| crystal | system | theory | remark | IIR per cell (E ⊥ surface) [km/mol] |
|---|---|---|---|---|
| amorphous SiO2 with 4.1 OH per nm² | band of the bend of OH bonded to Si (mixed with the motion of the slab's own bonds; Si-O stretch of OH bonded to Si; the 2nd highest in wavenumber of 3 such; one mode per cell) at the reacting site before the step O-H* + Si(nPr)(OMe)3 → O-Si(nPr)(OMe)2* + MeOH, 1.5 nm² cell | rev-vdW-DF2 | not checked against measurements; one small patch, and a learned potential made the glass; less sure, as it couples to atoms that were held | 65 |
| clean Si(001)-(2×1) surface | band of the symmetric Ge-H stretch of GeH3 bonded to Si (one mode per cell) at the reacting site after the step GeH4(g) → GeH3* + H* (at the two atoms of one dimer (bare Si and bare Si)), 2.4 nm² cell | r2SCAN+rVV10 | not checked against measurements; this method's intensities are noisy on Si and Ge, and weak ones by twofold or more; the product may have lower forms | 16 |